Simulation summary

| crystal | symmetry | method | mean density of states in a window of roughly ±0.4 eV centred on EF [states/eV per atom] |
|---|---|---|---|
| C₂HfTa | P4/mmm, tetragonal | r2SCAN | 0.238 |